Within r²SCAN, an O atom (bonded to 2 In, 1 Ga and 1 Zn; 3.46 Å from the defect) at interstitial H (charge -1; as H on metal; nearest metals Zn at 1.6 Å, Zn at 1.7 Å, In at 3.2 Å, In at 3.2 Å and Ga at 3.3 Å) in am-InGaZnO$_{4}$ (remark: such values missed their lab check; a learned potential made the glass; usually not the lowest form at this charge) is found to have a C_Q (e²qQ/h) of ¹⁷O of -1.77 MHz and an electric field gradient asymmetry parameter of 0.75.